DFT results

1. IrCo$_{2}$Al (P4/mmm): SevenNet-0 (machine-learned potential) (remark: doubtful: it relaxed to a cell whose proportions differ from the given one's by over 8%) formation energy from the elements -0.19 eV/atom
2. RbTaO$_{3}$ (Amm2): SevenNet-l3i5 (machine-learned potential) formation energy from the elements -2.57 eV/atom
3. Sc$_{3}$In$_{2}$Al$_{3}$N$_{8}$ (C2/m), C2/m order with 33% unlike pairs: LDA (remark: doubtful: it includes the strain energy of another functional's geometry) formation energy from the elements -1.38 eV/atom
4. CuNbO$_{3}$ (R$\bar{3}$c): PBEsol formation energy from the elements -1.95 eV/atom
5. Sr$_{2}$PtO$_{2}$S$_{2}$ (I4/mmm): r2SCAN (remark: doubtful: it includes the strain energy of another functional's geometry) formation energy from the elements -1.71 eV/atom
6. SrCaSn$_{2}$O$_{6}$ (Imm2): LDA formation energy from the elements -2.57 eV/atom
7. TiTe$_{2}$, atomically thin sheet: PBE (remark: doubtful: it includes the strain energy of another functional's geometry) formation energy from the elements -0.66 eV/atom
8. WHfS4 (P-3m1): PET-OMat-S (machine-learned potential) (remark: doubtful: it includes the strain energy of another functional's geometry) formation energy from the elements -1.01 eV/atom
9. TiGeSi$_{4}$N$_{8}$ (Pm): PBEsol formation energy from the elements -1.03 eV/atom
10. PtNi$_{4}$Si$_{10}$ (R$\bar{3}$m): PBEsol formation energy from the elements -0.44 eV/atom
11. AlGa$_{3}$O$_{6}$ (R3): PBEsol formation energy from the elements -2.25 eV/atom
12. PdNiSi (P6$_{3}$/mmc): PET-OMat-S (machine-learned potential) formation energy from the elements -0.50 eV/atom
13. In2GaTlTe6 (P-6m2): PBE (remark: doubtful: it includes the strain energy of another functional's geometry) formation energy from the elements 0.00 eV/atom
14. HfZr$_{2}$TaO$_{8}$ (Amm2): PBE formation energy from the elements -3.10 eV/atom
15. Hf2Si3C5 (R3m): PET-MAD-S 1.6 (machine-learned potential) formation energy from the elements -0.17 eV/atom
16. GaB2Sb2P (Amm2): rVV10 formation energy from the elements 0.64 eV/atom
17. ScGe$_{2}$SbSe$_{5}$ (P3m1): LDA formation energy from the elements -0.64 eV/atom
18. V$_{6}$GaPb (Pm$\bar{3}$): PET-OMat-S (machine-learned potential) formation energy from the elements 0.04 eV/atom
19. MgSnAs$_{2}$ (P3m1): revPBE formation energy from the elements -0.26 eV/atom
20. AuMgPt$_{4}$ (P$\bar{6}$): SevenNet-0 (machine-learned potential) formation energy from the elements -0.32 eV/atom
21. K2PbZnAs2 (P-6m2): LDA formation energy from the elements -0.20 eV/atom
22. DyVCr$_{11}$ (Imm2): PBE formation energy from the elements 0.18 eV/atom
23. MgRuO$_{3}$ (C2/c): PBE formation energy from the elements -1.56 eV/atom
24. MgCd$_{2}$ZnS$_{4}$ (Cm): TPSS (remark: doubtful: it includes the strain energy of another functional's geometry) formation energy from the elements -0.86 eV/atom